Computed values

Calculations on cubic ScMg3 (Pm-3m) with DFT (r2SCAN) yield a formation energy from the elements of 0.0 eV/atom.

With r2SCAN+rVV10, we obtain for rhombohedral InTi4Se8 (R-3m) a formation energy from the elements of -1.2 eV/atom.

Calculations on rhombohedral SrCaIn2Br6 (R3) with r2SCAN+rVV10 yield a formation energy from the elements of -1.7 eV/atom.

Calculations on monoclinic Sb(SeO3)F (P21/m) with r2SCAN+rVV10 yield a formation energy from the elements of -1.4 eV/atom.

Calculations on orthorhombic HfVFe (Imma) with DFT (r2SCAN) yield a formation energy from the elements of -0.2 eV/atom.

Calculations on PdAlPaO6 (P312) with DFT (r2SCAN) yield a formation energy from the elements of -2.6 eV/atom.

With r2SCAN+rVV10, we obtain for C18H13ClN2O2 (P-1) a formation energy from the elements of -0.2 eV/atom.

With r2SCAN+rVV10, we obtain for C14H11AgN6O3 (P-1) a formation energy from the elements of -0.1 eV/atom.